Computed values

Zr₄Lu in I4/m, No. 87 (at the lattice parameters of ScZr₄) was studied in r2SCAN meta-GGA, where its density of states within about 0.2 eV of the Fermi level equals 1.401 states/eV per atom, its Drude plasma energy (mean over directions) equals 4.803 eV, its Drude plasma energy (in the basal plane) equals 4.792 eV, its resistivity times mean free path, ρλ (mean over directions) equals 8.503 10⁻¹⁶ Ω m² and its resistivity times mean free path, ρλ (in the basal plane) equals 8.725 10⁻¹⁶ Ω m².
Within rVV10, Sn₂TiSe₆ in C2/m, No. 12 (at the lattice parameters of ZrSn₂Se₆) is found to have a density of states within about 0.2 eV of the Fermi level of 0.355 states/eV per atom.
Within HSE06 hybrid DFT, rocksalt mercuric sulfide in Fm3̄m, No. 225 is found to have a density of states within about 0.2 eV of the Fermi level of 0.340 states/eV per atom and a mean Fermi velocity of 4.982 10⁵ m/s.
TaZrSi in P4/nmm, No. 129 was studied in HSE06 hybrid DFT (remark: doubtful), where its density of states within about 0.2 eV of the Fermi level equals 0.284 states/eV per atom.
Within r2SCAN meta-GGA, α-Sr2VO4 in I4/mmm (+2% biaxial strain in the (001) plane) is found to have a density of states within about 0.2 eV of the Fermi level of 0.397 states/eV per atom, a spin polarisation near the Fermi level of 99.49 %, a largest spin moment on one atom of 0.873 μB, an energy relative to the unstrained cell of 8.563 meV/atom and a mean in-plane stress, positive in tension of 4.208 GPa.
Within rev-vdW-DF2, BiPtMgLi in F4̄3m, No. 216 is found to have a density of states within about 0.2 eV of the Fermi level of 0.231 states/eV per atom and a mean Fermi velocity of 6.346 10⁵ m/s.
hafnium diantimonide in P4/nmm, No. 129 (+2.25% [110]/[001] shear strain) was studied in HISS+SOC, where its density of states within about 0.2 eV of the Fermi level equals 0.273 states/eV per atom, its energy relative to the unstrained cell equals 0.971 meV/atom and its shear stress equals 0.638 GPa.
RhZnCu4 in F-43m was studied in r2SCAN meta-GGA, where its density of states within about 0.2 eV of the Fermi level equals 0.443 states/eV per atom, its Drude plasma energy (mean over directions) equals 5.083 eV and its resistivity times mean free path, ρλ (mean over directions) equals 10.47 10⁻¹⁶ Ω m².
CuSbTe in Pmn21 was studied in r2SCAN+SOC, where its density of states within about 0.2 eV of the Fermi level equals 0.377 states/eV per atom.
SnCuBa in P6̄m2, No. 187 was studied in WC, where its density of states within about 0.2 eV of the Fermi level equals 0.903 states/eV per atom and its mean Fermi velocity equals 3.415 10⁵ m/s.
VMoS₄ in P2/m, No. 10 was studied in HSE06+D3(BJ), where its density of states within about 0.2 eV of the Fermi level equals 0.400 states/eV per atom.
AlCo₂Ge in P4/mmm, No. 123 was studied in LAK, where its density of states within about 0.2 eV of the Fermi level equals 0.260 states/eV per atom, its mean Fermi velocity equals 6.912 10⁵ m/s, its spin polarisation near the Fermi level equals 30.02 % and its largest spin moment on one atom equals 0.840 μB.
Within vdW-DF-C09, Zn₃Pd₂Sc in P6/mmm, No. 191 is found to have a density of states within about 0.2 eV of the Fermi level of 0.550 states/eV per atom.
Within SCAN, Al₄CuIr₅ in P4/mmm, No. 123 (at the lattice parameters of Ni₅CuAl₄) is found to have a density of states within about 0.2 eV of the Fermi level of 0.237 states/eV per atom.
Au₃La₂Sb in Pmm2, No. 25 was studied in vdW-DF-C09, where its density of states within about 0.2 eV of the Fermi level equals 0.515 states/eV per atom.
Within DFT-LDA, Pb₂In₂KCs in P4mm, No. 99 (+1.12% [100]/[001] shear strain) (remark: doubtful) is found to have a density of states within about 0.2 eV of the Fermi level of 0.172 states/eV per atom.
niobium metal in Fddd, No. 70 was studied in PBEsol+SOC, where its density of states within about 0.2 eV of the Fermi level equals 1.133 states/eV per atom and its mean Fermi velocity equals 5.550 10⁵ m/s.
AuAgRhSc in Pmmm, No. 47 was studied in HSE06 hybrid DFT, where its density of states within about 0.2 eV of the Fermi level equals 0.113 states/eV per atom.
Within PBEsol+SOC, GaFe₂Y₂ in Immm, No. 71 is found to have a density of states within about 0.2 eV of the Fermi level of 1.135 states/eV per atom, a largest spin moment on one atom of 1.542 μB and a largest orbital moment on one atom, in size of 0.061 μB.
Si₂GeSn in Pmm2, No. 25 was studied in r2SCAN meta-GGA, where its density of states within about 0.2 eV of the Fermi level equals 0.062 states/eV per atom.
Within rMS-RPBEl, WTaSe₃Te in P3m1, No. 156 (+3% [0001]/[11̄00] shear strain) is found to have a density of states within about 0.2 eV of the Fermi level of 0.548 states/eV per atom.
LiPdAu6 in I4/mmm was studied in DFT (PBEsol), where its density of states within about 0.2 eV of the Fermi level equals 0.345 states/eV per atom, its shear modulus (Hill average) equals 31.30 GPa, its Young's modulus (Hill average) equals 87.85 GPa, its elastic constant C11 equals 183.2 GPa, its elastic constant C12 equals 145.8 GPa and its elastic constant C13 equals 135.7 GPa.
BiZnTi in I4/mmm, No. 139 was studied in r2SCAN+SOC, where its density of states within about 0.2 eV of the Fermi level equals 0.582 states/eV per atom.
Within r2SCAN meta-GGA, ZnLi₇ in Fm3̄m, No. 225 is found to have a density of states within about 0.2 eV of the Fermi level of 0.452 states/eV per atom.
Within DFT (PBEsol), Nb₂CSb in P6₃/mmc, No. 194 (at the lattice parameters of Hf₂CSb) is found to have a density of states within about 0.2 eV of the Fermi level of 0.692 states/eV per atom.
TiMo₂S₃Se₃ in P3m1, No. 156 was studied in r2SCAN+rVV10, where its density of states within about 0.2 eV of the Fermi level equals 0.404 states/eV per atom, its shear modulus (Hill average) equals 31.88 GPa, its Young's modulus (Hill average) equals 77.27 GPa, its elastic constant C11 equals 150.0 GPa, its elastic constant C12 equals 18.33 GPa and its elastic constant C13 equals 21.15 GPa.
Au₂Nb in P6/mmm, No. 191 was studied in optB86b-vdW, where its density of states within about 0.2 eV of the Fermi level equals 0.323 states/eV per atom and its mean Fermi velocity equals 6.028 10⁵ m/s.
Within r2SCAN-L, AgCdTa in P4/nmm, No. 129 is found to have a density of states within about 0.2 eV of the Fermi level of 0.648 states/eV per atom.
Cu₂Nb in P6/mmm, No. 191 was studied in r2SCAN+rVV10, where its density of states within about 0.2 eV of the Fermi level equals 0.302 states/eV per atom and its mean Fermi velocity equals 5.322 10⁵ m/s.
Within r2SCAN meta-GGA, In₂Sb in P6₃/mmc, No. 194 (remark: doubtful) is found to have a density of states within about 0.2 eV of the Fermi level of 0.328 states/eV per atom.
Within BEEF-vdW, Al₃PtY₂ in R3̄m, No. 166 is found to have a density of states within about 0.2 eV of the Fermi level of 0.613 states/eV per atom.
Within WC, Sc3CPb in Pm-3m (on the lattice of Sc3BPb) is found to have a density of states within about 0.2 eV of the Fermi level of 0.559 states/eV per atom.